First-principles data

Formula  Symmetry  Method  me* in the ab plane [mₑ]  Effective electron mass in the c direction [mₑ]
RaBi2O6  P-31m  r2SCAN  0.40  0.54